First-principles data

Task: estimate the GGA-PBEsol result for Ca2BiAs (P4/mmm).
Answer: DOS within ~0.4 eV of EF 0.416 states/eV per atom

Task: estimate the r²SCAN result for Ga2Pt7Ba3 (C2/m).
Answer: unit cell dimension a 9.950 Å, lattice parameter b 5.745 Å and c-axis length 9.185 Å

Q: What does r2SCAN+rVV10 give for InCaClBr2 (Cmcm)?
A: The calculated max. energy gap near EF is 3.396 eV and the calculated energy of the lowest unoccupied state relative to the highest occupied state is 3.396 eV.

Task: estimate the r²SCAN result for CrW5Mo3 (Imm2).
Answer: atomic volume 15.4 Å³ per atom